According to r2SCAN+rVV10, the reaction In-O + H2 → In-H + H-O of one molecule with one In-O bond in InGaZnO4 glass (at one 2.09 Å bond picked for a low transition state, with the attacked In bonded to 5 O, and the leaving O to 1 Zn and 2 In at angles of 93° and 132° to the bond) (remark: a learned potential made the glass; other bonds change too; reducing the cations instead may be far more favourable; includes a lasting rearrangement of the glass) has a ZPE correction to the barrier measured from the separated reactants (free gas and empty glass) of 0.11 eV and a ZPVE contribution to the reaction energy ΔE_r (w.r.t. the gas-phase reactant and guest-free glass) of 0.20 eV. According to r2SCAN+rVV10, the reaction Sn-O + NH3 → Sn-NH2 + H-O of one molecule with one Sn-O bond in ZnSnO3 glass (at one 2.04 Å bond picked as typical, with the attacked Sn bonded to 6 O, and the leaving O to 2 Sn and 1 Zn at angles of 127° and 128° to the bond) (remark: a learned potential made the glass; other bonds change too; rough, as the saddle's unstable mode wasn't resolved; includes a lasting rearrangement of the glass; a higher saddle may lie on the way) has a ZPE correction to the barrier measured from the separated reactants (free gas and empty glass) of 0.08 eV. According to r2SCAN+rVV10, the reaction Ge-Ge + H2S → Ge-SH + H-Ge of one molecule with one Ge-Ge bond in GeSe glass (at one 2.6 Å bond picked as typical, with the attacked Ge bonded to 3 Se and 1 Ge, and the leaving Ge to 2 Se and 1 Ge at angles of 94° and 103° to the bond) (remark: a learned potential made the glass; the attacked bond doesn't fully break) has a ZPE correction to the barrier measured from the separated reactants (free gas and empty glass) of 0.00 eV and a ZPVE contribution to the reaction energy ΔE_r (w.r.t. the gas-phase reactant and guest-free glass) of 0.06 eV. According to r2SCAN+rVV10, the reaction Si-O + CH3OH → Si-OCH3 + H-O of one molecule with one Si-O bond in Si2N2O glass (at one 1.64 Å bond picked as typical, with the attacked Si bonded to 1 O and 3 N, and the leaving O to 2 Si at an angle of 114° to the bond) (remark: a learned potential made the glass; the attacked bond doesn't fully break; a higher saddle may lie on the way) has a ZPE correction to the barrier measured from the separated reactants (free gas and empty glass) of 0.05 eV.